{"formula": "triclinic Hg5Cd3O8", "sg": "P1, #1", "xc": "N12", "remark": "doubtful: it includes the strain energy of another functional's geometry", "alloy formation enthalpy from the Pnma parent compounds HgO and CdO [meV per atom]": 12.08}
{"formula": "CdHg3O4", "sg": "Pm", "xc": "r2SCAN+D3(BJ)", "remark": "doubtful: the cell and its end members may not have kept one structure", "alloy formation enthalpy from the Pnma parent compounds HgO and CdO [meV per atom]": 42.40}